Computed values

strontium-doped tetragonal ZrO2 (P42/nmc), 3.12% of cation sites, with O vacancies on 1.56% (compensating) plus 1.56% (uncompensated) of O sites, 0 GPa, Zr31SrO62 quasirandom supercell, single configuration; DFT-HSE06 (remark: not checked against measurements); mean optical permittivity 4.83
polar orthorhombic (Pca21) Hf0.5Zr0.5O2 with Zn on 6.25% of the cation sites and W on 6.25% of the cation sites, stress-free, one quasi-random Hf14Zr14Zn2W2O64 cell; r2SCAN+rVV10 (remark: not checked against measurements); mean optical permittivity 5.03
ZrO2 (polar orthorhombic, Pca2_1) co-doped with La on 3.12% and Sc on 3.12% of cation sites, with charge-compensating vacancies on 1.56% of the O sublattice, 0 GPa, Zr30LaScO63 quasirandom supercell, single configuration; DFT-PBEsol (remark: not checked against measurements); mean optical permittivity 5.48
Se-substituted polar orthorhombic HfO2 (Pca2_1) with Se on 6.25% of the anion sites, Hf32O60Se4 cell at its equilibrium lattice parameters; DFT-PBEsol (remark: not checked against measurements); mean optical permittivity 5.82